crystal; system; functional; ⟨Er–O⟩ [Å]; ⟨Er–B⟩ [Å]; shortest intermolecular hydrogen–hydrogen contact distance [Å]; shortest intermolecular carbon–hydrogen contact distance [Å]; shortest intermolecular boron–hydrogen contact distance [Å]
solid Er(C2H12B2N)3(thf) (C2H12B2N has SMILES [BH3-][N+]([BH3-])(C)C); molecular crystal, space group Pca21, 8 formula units per primitive cell, an ordered model of a disordered crystal; rev-vdW-DF2; 2.422; 2.761; 1.91; 2.73; 2.89